HSE06 ΔSCF on r2SCAN+rVV10 geometries gives a surface Hf atom (bonded to 6 O, and to C of the adsorbate; 0.8 Å below the adsorbate-free surface's top heavy atom) beside reacted AlMe3 (split into C2H6Al (on Hf and O) and CH3 (on Hf)) on bare m-HfO2(001) surface (coverage 0.95 per nm²) (remark: its lab check passed, but had no case like this; the surface is metastable, as it has a lower form; other products may be lower; less sure for a transition metal in a compound) a Hf 4f7/2 binding energy shift relative to the substrate peak of 0.07 eV.